Task: estimate the r2SCAN result for PdSi in Pnma (MnP-type structure, axes b < a < c, in shear on (010) along [100], other stresses relaxed) (remark: not checked against measurements).
Answer: engineering shear strain at peak shear stress 21 %

Q: What does PBEsol give for CdS (cadmium sulfide) in F-43m (fully relaxed (111)[11-2] shear deformation) (remark: not checked against measurements; another distortion may set in much earlier)?
A: The engineering shear strain at peak shear stress is 42 %.

Task: estimate the r2SCAN result for ScN in Fm-3m (in shear on (001) along [110], other stresses relaxed) (remark: not checked against measurements; in r2SCAN an instability sets in before the peak).
Answer: engineering shear strain at peak shear stress 24.5 %

Q: What does r2SCAN give for TiAl (titanium aluminide) in P4/mmm (L10 phase, relaxed shear along [110] on the (001) plane) (remark: not checked against measurements; run without spin, though a magnetic state lies lower at the highest stress; in r2SCAN an instability sets in before the peak)?
A: The engineering shear strain at peak shear stress is 24.5 %.